DFT results

The (100) facet of Sc₄GeO₈ (C2/m) (5.0 Å thin film) was studied in r2SCAN meta-GGA, where its surface energy equals 1.18 J/m².